Calculated properties

Calculations on the etch step (*O)2Si(CH3)2 + HF(g) + HF(g) → (*O)2SiF(CH3) + CH4(g) + HF(g) (HF replacing CH3, with a second HF as the proton's relay) on SiO₂ (amorphous, Si-CH₃ coverage 4.1 nm⁻²) (at the Si that starts bonded to O at 1.64, O at 1.65, C at 1.84 and C at 1.85 Å, whose 1.85 Å bond breaks, 1.45 nm² cell) with r2SCAN+rVV10 (remark: one patch of a glass that a learned potential made; one site of one small amorphous model) yield a Si-F distance at the transition state (a bond that the reaction forms) of 2.36 Å, a F-H distance at the transition state (a bond that the reaction forms) of 1.15 Å, a C-H distance at the transition state (a bond that the reaction forms) of 1.23 Å, a F-H distance at the transition state (a bond that the reaction breaks, shorter of two) of 1.13 Å, a F-H distance at the transition state (a bond that the reaction breaks, longer of two) of 1.43 Å and a scissile Si–C bond length in the transition structure of 2.08 angstrom.
With r2SCAN+rVV10, we obtain for the etch step (*Si)(*SiH)2SiH + HF(g) → (*Si)(*SiH)SiHF + *SiH2 (HF breaking the Si-Si chain bond) on Si(110) surface with each topmost Si atom bonded to one H atom (1.25 nm² cell) a Si-F distance at the transition state (a bond that the reaction forms) of 1.93 Å, a Si-H distance at the transition state (a bond that the reaction forms) of 1.74 Å, a scissile F–H bond length in the transition structure of 1.22 angstrom, a TS bond distance of the Si–Si bond cleaved in the reaction of 2.75 angstrom and a lower-bound value of the transition structure's imaginary frequency of 979 cm⁻¹.